Computed values

HSE run on monoclinic Na2VO(P2O7) (space group P21/c, #14), (1 1 0)-oriented surface, O-terminated, with O and O beneath, from the bulk band edges finished: electron affinity (EA) = 4.24 eV
r2SCAN+rVV10 with HSE06 band edges run on tetragonal CsNaTe (space group P4/nmm, #129), cesium self-interstitial (Cs(i)) finished: E(+1/0) - E_VBM = 2.84 eV, E_CBM - E(+1/0) = 0.06 eV
r2SCAN with HSE06 band edges run on Ga3AlP4 (space group I-42m), Mg on Ga's site, site 4d at 0 0.5 0.25 finished: E(0/−1) - E_VBM = 0.07 eV, E_CBM - E(0/−1) = 2.22 eV
r²SCAN run on wurtzite zinc oxide (space group P63mc, #186), zinc vacancy paired with an indium substitutional on zinc (V(Zn)–In(Zn)) finished: lowest energy found at a separation of 4.56 Å relative to the nearest-neighbor pair (charge state -1) = 0.37 eV
r2SCAN+rVV10 run on rhombohedral MgIn2Se4 (magnesium indium selenide) (space group R-3m, #166) finished: layer exfoliation energy = 15.7 meV/Å^2, exfoliation energy E_exf = 32 meV per atom, monolayer ionization potential = 5.57 eV, E_vac − E_CBM (monolayer) = 4.33 eV
r²SCAN run on Ti3VC3 (space group Cmcm), (001) surface, ending in Ti3VC3 over Ti3VC3 finished: scalar surface stress ½ Tr f (positive if tensile) = 2.2 N/m
HSE run on monoclinic K3VO3S (space group P21/m, #11), nitrogen substitutional on sulfur (N(S)) finished: E(+1/0) - E_VBM = 0.89 eV, E_CBM - E(+1/0) = 3.44 eV, E(0/−1) - E_VBM = 2.27 eV, E_CBM - E(0/−1) = 2.07 eV
r²SCAN run on tetragonal ZrCuGe2(1 0 0) surface (space group P4/nmm, #129), ZrCuGe2-terminated, with ZrCuGe2 beneath finished: WF = 4.40 eV
r²SCAN run on 4H-SiC (space group P63mc), Sc on Si's site next to a vacancy of Si (remark: Sc_Si–v_Si(-2) can rearrange into a lower defect; Sc_Si–v_Si can rearrange into a lower defect; v_Si can rearrange into a lower defect) finished: pairing energy (isolated defects minus complex) for (Sc(Si)–V(Si))^-2 formed from Sc(Si)^-1 + V(Si)^-1 = -0.46 eV
r2SCAN+rVV10 run on AgGaTeS (space group Cc), (010) surface, ending in Ag over Te, from the bulk band edges finished: electron affinity (EA) = 4.33 eV
HSE run on tetragonal Ba2GeSb4S10 (space group P42/mbc, #135), antisite germanium on the antimony sublattice (Ge(Sb)), site multiplicity 8, Wyckoff letter h, frac. coords 0.13 0.41 0 finished: E(+1/−1) - E_VBM = 0.63 eV, E_CBM - E(+1/−1) = 1.22 eV
r²SCAN run on pyroxene-type BiGaO3(0 0 1) surface, terminated by a half-occupied layer of O, with Ga beneath finished: surface energy σ = 0.66 J/m²
r2SCAN+U run on BaGdCo2O5 (space group P4/mmm) finished: magnetic polarization J = 0.71 T, spin polarisation P(EF) = 6 %
r2SCAN with HSE06 band edges run on La3CuSiS7 (space group P63), La vacancy, in the growth that favours it most (remark: further charges may be stable) finished: defect formation energy ΔHD,q (q = +3, EF = EV) = 2.07 eV, defect formation energy ΔHD,q (q = +1, EF = EV) = 2.03 eV, defect formation energy ΔHD,q (q = -1, EF = EV) = 3.90 eV, defect formation energy ΔHD,q (q = -2, EF = EV) = 4.17 eV, defect formation energy ΔHD,q (q = -3, EF = EV) = 5.58 eV
r²SCAN run on hexagonal Y3Zr3CuTe2(0001) surface (space group P-62m, #189), Zr3Te2-terminated, with Y3Cu beneath and, on the other side, Y3Cu-terminated, with Zr3Te2 beneath finished: mean surface energy γ = 1.31 J/m², average tensile surface stress (τ11 + τ22)/2 = 1.4 N/m
r²SCAN run on V5Mo2 (space group C2/m), (100) surface, ending in half a plane of V over Mo, V and V finished: displacement of surface vanadium atoms away from the middle of the slab = -0.32 Å
HSE run on monoclinic CsSb2F7(1 1 -1) surface (space group C2/c, #15), F-terminated, with F beneath, from the bulk band edges finished: ionisation energy = 7.59 eV
PBE0 run on monoclinic HfO2 (space group P21/c), Al on Hf's site next to N on O's site (remark: Al_Hf–N_O(+4) has rearranged away from the named sites) finished: E(+4/+3) - E_VBM = 1.29 eV
r2SCAN+U run on Sr2V0.625Sn0.375O4 (space group I4/mmm), random alloy finished: ΔEf = -2.90 eV atom⁻¹
r2SCAN with HSE06 band edges run on monoclinic LiTlNd2Mo4O16 (space group C2/c, #15), interstitial hydrogen (H(i)) finished: ZPL for capture of a valence-band hole (initial charge state 0) = 2.54 eV, dFC (hole capture, initial charge state 0) = 1.04 eV, average phonon energy ⟨ħω⟩ for hole trapping at a defect of charge 0 = 74 meV, classical NMP hole-capture barrier (initial charge state 0) = 0.54 eV, luminescence peak if a centre of charge 0 captures a hole radiatively = 1.50 eV, 300 K emission peak width (FWHM) for capture of a VBM hole by the 0 charge state = 0.69 eV
r2SCAN with HSE06 band edges run on trigonal Ge3SiO8 (space group P3221, #154), germanium self-interstitial (Ge(i)) (remark: further charges may be stable) finished: N_unpaired (q = +4) = 0.00, N_unpaired (q = +3) = 1, N_unpaired (q = +2) = 0.00, N_unpaired (q = 0) = 0.00
HSE run on spinel ZnSc2O4, oxygen self-interstitial (O(i)) finished: E(+1/0) - E_VBM = 1.13 eV, E_CBM - E(+1/0) = 3.75 eV, E(0/−2) - E_VBM = 3.27 eV, E_CBM - E(0/−2) = 1.61 eV
r2SCAN with HSE06 band edges run on orthorhombic TiO(SO4) (titanyl sulfate) (space group Pnma, #62), oxygen vacancy (V(O)), Wyckoff site 4a, x = 0, y = 0, z = 0 (remark: further charges may be stable; The perfect crystal gains by a distortion that a defect or a carrier set off in another calculation, so it is probably unstable at 0 K, and these numbers are for the undistorted form) finished: 300 K emission peak width (FWHM) for capture of a VBM hole by the +1 charge state = 0.82 eV
r2SCAN+rVV10 with HSE06 band edges run on rhombohedral Hf3ZrS8 (space group R-3m, #166), aluminum substitutional on zirconium (Al(Zr)) finished: E(+1/0) - E_VBM = 0.16 eV, E_CBM - E(+1/0) = 1.54 eV, E(0/−1) - E_VBM = 0.20 eV, E_CBM - E(0/−1) = 1.51 eV
r²SCAN run on orthorhombic CaPd3P(1 0 0) surface (space group Aea2, #41), terminated by a half-occupied layer of Ca, with Pd beneath finished: displacement of surface calcium atoms away from the middle of the slab = -0.56 Å
r²SCAN run on filled β-Mn-type Mo3Pd2N, Ba at infinite dilution (remark: it replaces Mo; with a chemical potential of -0.08 eV for the replaced atom) finished: E_sol relative to the pure solute element = 4.29 eV
r²SCAN run on β-gallium oxide, interstitial hydrogen paired with an iron substitutional on gallium (H(i)–Fe(Ga)) finished: E(+2/+1) - E_VBM = 0.16 eV, E(+1/0) - E_VBM = 2.57 eV
CCSD(T) embedded in RPA+ run on C (carbon), Zn(i) diffusion, diamond-cubic, net charge 0 (remark: At the lowest form the closed shell isn't the lowest electronic state; In r2SCAN, at the lowest form, the triplet lies only -0.04 eV from the closed shell before it relaxes, and no path was calculated in it; The program warned of embedding_orbital_count_uncertain) finished: diffusion barrier along [1 0 -1] = 1.69 eV
r2SCAN+rVV10 run on orthorhombic Sr2GeSe2S2(0 1 0) surface (space group Ama2, #40), terminated by a half-occupied layer of Sr, with S beneath, from the bulk band edges finished: ionisation energy = 4.58 eV
r²SCAN run on rhombohedral Ca3Ag2Al7(0001) surface (space group R-3m, #166), terminated by a half-occupied layer of Al, with Ca beneath finished: scalar surface stress ½ Tr f (positive if tensile) = 1.6 N/m
HSE run on GdxY1−xVO4 (x = 0.25) (space group I41/amd, #141), random solid solution finished: theoretical energy band gap = 4.50 eV
r²SCAN run on tetragonal Y4RuCu3 (space group P4/mmm, #123), neutral copper vacancy (V(Cu)), 2h position, fractional coordinates 0.5, 0.5, 0.25, under copper-rich conditions finished: E_f (unrelaxed) = 0.84 eV, total moment difference (final − initial) = 0.0 Bohr magnetons